r2SCAN+rVV10 gives Sc3NbO in Pm-3m a density of states within about 0.4 eV of the Fermi level of 1.034 states/eV per atom.